When CrCl2F (Immm, orthorhombic) is calculated with r²SCAN+U+rVV10, the magnetic moment is 0.0 Bohr magnetons per atom. When Bi3TeCl7 (P3m1) is calculated with r²SCAN+rVV10, the area-normalized exfoliation energy is 9.6 meV/Å², the E_exfol/atom is 50 meV atom⁻¹ and the E_exf (lower-energy stacking) is 10.7 meV/Å². When FeO (C2/c, monoclinic) is calculated with r²SCAN+U, the energy above hull (E_hull) is 10 meV atom⁻¹ and the calculated density is 5.79 g/cm^3. Measurements on FeO (cubic, Fm-3m) find a density of 5700 kg/m³ (298 K). We ran r²SCAN+rVV10 with HSE06 band edges on interstitial H in Sr2SnS4 (Ama2) and found that its ZPL (h⁺ capture at q = -1) is 2.18 eV, its reorganization energy for hole capture by the q = -1 defect is 1.31 eV, its emission peak energy for radiative hole capture in charge state -1 is 0.87 eV and its 300 K emission peak width (FWHM) for capture of a VBM hole by the -1 charge state is 0.66 eV. When the (0001) surface of gray As (R-3m) (ending in As over As) is calculated with r²SCAN+rVV10, the E_surf is 0.2 J m⁻². We ran r²SCAN+rVV10 with HSE06 band edges on a missing Al atom (V_Al) in CaAl2Te4 (P4/nbm, tetragonal) (site 2d at 0.75 0.25 0.5, in the growth that favours it most) (remark: further charges may be stable) and found that its ΔHf (EF = E_VBM + Eg/2) is 1.63 eV. We ran r²SCAN on a neutral O vacancy in BaMo3O10 (P21/c) (site 4e at 0.11 0.15 0.66, O-rich) and found that its unrelaxed formation energy E_f is 4.62 eV and its net moment change is 0.0 Bohr magnetons. When the (0 0 1) surface of Ba2Bi2O2Se3 (C2/m, monoclinic) (a half-occupied layer of Se termination above Bi, Se and O, from the bulk band edges) is calculated with HSE06, the ionization potential is 5.2 eV. When the (10-10) surface of GdCuGe (P6_3/mmc, hexagonal) (a half-occupied layer of Gd termination above CuGe) is calculated with r²SCAN, the E_surf is 1.8 J m⁻². When antisite Mg on the Al sublattice (Mg_Al) in MgAl2O4 spinel is calculated with r²SCAN with HSE06 band edges (remark: further charges may be stable), the (0/1−) thermodynamic transition level above the valence band edge is 1.67 eV and the (0/1−) thermodynamic transition level below the conduction band edge is 5.51 eV. We ran HSE06 on antisite Ta on the Y sublattice (Ta_Y) in M'-YTaO4 (P2/c, monoclinic) and found that its (2+/1+) thermodynamic transition level above the valence band edge is 3.91 eV, its (2+/1+) thermodynamic transition level below the conduction band edge is 1.76 eV, its (1+/0) thermodynamic transition level above the valence band edge is 4.81 eV, its (1+/0) thermodynamic transition level below the conduction band edge is 0.86 eV, its (0/1−) thermodynamic transition level above the valence band edge is 4.93 eV and its (0/1−) thermodynamic transition level below the conduction band edge is 0.74 eV. We ran r²SCAN on the (0 0 1) surface of BaCaGaF7 (P2/c, monoclinic) (3 F termination above Ba) and found that its isotropic part of the surface stress tensor (positive for tension) is 0.8 N/m. When Fe at the Zn position (Fe_Zn) in ordered ZnTe0.8S0.2 (Imm2, orthorhombic) (site 2a at 0 0 0) is calculated with r²SCAN+rVV10 with HSE06 band edges, the ZPL (h⁺ capture at q = -1) is 1.52 eV, the reorganization energy for hole capture by the q = -1 defect is 0.14 eV, the emission peak energy for radiative hole capture in charge state -1 is 1.38 eV and the 300 K emission peak width (FWHM) for capture of a VBM hole by the -1 charge state is 0.20 eV. We ran r²SCAN on the (1 0 -1) surface of NaGaH3BP2O10 (C2/c, monoclinic) (a half-occupied layer of O termination above P, HO, O, a half-occupied layer of O and O) and found that its computed forbidden gap width at the crystal surface is 4.45 eV. When a random substitutional alloy of Ni0.067Y0.933N (Fm-3m, cubic) is calculated with r²SCAN, the average magnitude of the local Ni spin moment (atomic spheres) is 1.38 Bohr magnetons. We ran r²SCAN with HSE06 band edges on Li at the Ca position (Li_Ca) in Ca(SCN)2 (C2/c, monoclinic) (remark: further charges may be stable) and found that its number of singly occupied orbitals in the 0 charge state is 1 and its number of singly occupied orbitals in the -1 charge state is 0.00. We ran r²SCAN+rVV10 on the (1 1 1) surface of ThRhSb (F-43m, cubic) (Th termination above Rh, from the bulk band edges) and found that its conduction band minimum below the vacuum level is 2.1 eV. When H in an interstitial position (H_i) in cristobalite-type BAsO4 (I-4, tetragonal) is calculated with r²SCAN with HSE06 band edges, the number of singly occupied orbitals in the +1 charge state is 0.00, the number of singly occupied orbitals in the 0 charge state is 1 and the number of singly occupied orbitals in the -1 charge state is 0.00. We ran r²SCAN+rVV10 with HSE06 band edges on H in an interstitial position (H_i) in Tl3VSe4 (I-43m, cubic) and found that its (1+/0) thermodynamic transition level above the valence band edge is 1.39 eV, its (1+/0) thermodynamic transition level below the conduction band edge is 0.92 eV, its (0/1−) thermodynamic transition level above the valence band edge is 1.98 eV and its (0/1−) thermodynamic transition level below the conduction band edge is 0.32 eV. When the (111) surface of PrTeCl (P4/nmm) (ending in Pr over Te, from the bulk band edges) is calculated with r²SCAN+rVV10 (remark: 4f levels left out), the ionization potential is 4.6 eV. We ran r²SCAN on the (111) surface of Mn2Co21B6 (Fm-3m) (ending in Mn over 3 B) and found that its workfunction is 5.1 eV. When the Be-B pair (Be_Al–B_Al) in AlN is calculated with HSE06 (remark: the host may rearrange around B_Al–Be_Al(+1)), the (1+/0) thermodynamic transition level above the valence band edge is 0.27 eV and the (1+/0) thermodynamic transition level below the conduction band edge is 5.33 eV. We ran r²SCAN on a dilute Si solute in Pd3S (Cmcm) (remark: it replaces S; with a chemical potential of -1.05 eV for the replaced atom) and found that its ΔH_sol (elemental solute reference) is -1.24 eV. When the (001) surface of CaB2O(OH)6·2H2O (P-1) (ending in H over OH, from the bulk band edges) is calculated with HSE06, the conduction band minimum below the vacuum level is 0.0 eV.